{"compound": "Zn2TiO4", "space_group": "P4322", "method": "r2SCAN meta-GGA", "elastic constant C11 [GPa]": 282, "elastic constant C12 [GPa]": 111, "elastic constant C13 [GPa]": 150, "elastic constant C33 [GPa]": 230, "elastic constant C44 [GPa]": 89.2, "elastic constant C66 [GPa]": 42.8}
{"compound": "ReO3F", "space_group": "P2/c, No. 13", "method": "r2SCAN and r2SCAN+rVV10", "εs": 6.8}
{"compound": "Ba6Mg11F34", "space_group": "P-1, No. 2", "system": "T = 300 K", "method": "r2SCAN meta-GGA", "phonon frequency below which 50% of the heat is carried [cm-1]": 40, "phonon frequency below which 90% of the heat is carried [cm-1]": 205}
{"compound": "D022 TiAl3", "space_group": "I4/mmm", "experiment": "linear thermal expansion coefficient 10.65 10⁻⁶/K (293 to 1143 K)", "method": "r2SCAN meta-GGA", "orientation-averaged linear CTE (100 K) [×10⁻⁶ K⁻¹]": 4.3, "orientation-averaged linear CTE (200 K) [×10⁻⁶ K⁻¹]": 8.7, "orientation-averaged linear CTE (300 K) [×10⁻⁶ K⁻¹]": 10.3, "orientation-averaged linear CTE (400 K) [×10⁻⁶ K⁻¹]": 10.9, "orientation-averaged linear CTE (500 K) [×10⁻⁶ K⁻¹]": 11.3, "orientation-averaged linear CTE (700 K) [×10⁻⁶ K⁻¹]": 11.6}
{"compound": "Ti6Co16Si7", "space_group": "Fm-3m", "method": "r2SCAN meta-GGA", "single-axis rms displacement u_rms (Ti, 298 K) [angstrom]": 0.072, "single-axis rms displacement u_rms (Co, 298 K) [angstrom]": 0.059, "single-axis rms displacement u_rms (Si, 298 K) [angstrom]": 0.063}
{"compound": "VW2Mo", "space_group": "F-43m", "method": "r2SCAN meta-GGA", "Tc using a Morel–Anderson pseudopotential μ* of 0.10 [K]": 0.00, "Tc using a Morel–Anderson pseudopotential μ* of 0.16 [K]": 0.00}
{"compound": "WMo2S6", "space_group": "P3m1, No. 156", "method": "r2SCAN and r2SCAN+rVV10", "remark": "signs depend on the cell's orientation", "EO coefficient r22 [pm/V]": 0.15, "EO coefficient r51 [pm/V]": -0.04, "EO coefficient r13 [pm/V]": -0.02, "EO coefficient r33 [pm/V]": 0.02}
{"compound": "Dy2Co(SO4)2(TeO3)2", "space_group": "P-1, No. 2", "method": "r2SCAN+U and HSE06", "εs": 8.5}